DFT results

Within HSE06, a defect pair of a N substitutional on O and a Ti substitutional on In (N_O–Ti_In) in bixbyite indium oxide in Ia-3 (charge +3, spin 1/2, on the In site with 6 O at a mean 2.19 Å, about C1 symmetry, nucleus: In with 5 O at 2.12 to 2.17 Å and 1 N at 2.52 Å, 2.52 Å from the atom with the most spin) (remark: the isotropic part lacks core polarization) is found to have a smallest-magnitude principal value of the ¹¹⁵In hyperfine tensor of -7.13 MHz, an intermediate-magnitude principal value of the ¹¹⁵In hyperfine tensor of -29.2 MHz and a largest-magnitude principal component of the indium-115 hyperfine interaction of -30.4 MHz.